Simulation summary

optB88-vdW//rev-vdW-DF2 predicts that Co(CO)₂* → Co(CO)* + CO* on Si-terminated CoSi₂(111) (remark: the same calculation in rev-vdW-DF2 missed its lab check) has an activation barrier from the adsorbed reactant of 0.04 eV.